Al5Sb4As [I-4] by MACE-MPA-0 (machine-learned potential) → Hill shear modulus 26.24 GPa, Hill Young's modulus E_H 67.95 GPa, elastic stiffness coefficient c11 84.92 GPa, elastic stiffness coefficient c12 37.54 GPa, elastic stiffness coefficient c13 43.17 GPa, elastic stiffness coefficient c33 78.75 GPa
trigonal Al₂Ga₃InN₆ [P3m1] by DFT-LDA → Hill shear modulus 99.75 GPa, Hill Young's modulus E_H 254.1 GPa, elastic stiffness coefficient c11 328.9 GPa, elastic stiffness coefficient c12 123.4 GPa
monoclinic Bi₅SbSeTe₈ [Cm] by MACE-MPA-0+D3(BJ) (machine-learned potential) → Hill shear modulus 17.92 GPa, Hill Young's modulus E_H 46.37 GPa
cubic ordered K₀.₇₅Na₀.₂₅H [Pm3̄m] by PBEsol+D3 → Hill shear modulus 12.05 GPa, Hill Young's modulus E_H 28.77 GPa, VRH Poisson's ratio 0.194, v_L (polycrystal) 4.580 km/s, shear sound speed (polycrystalline) 2.823 km/s, θ_D from elastic constants 342.7 K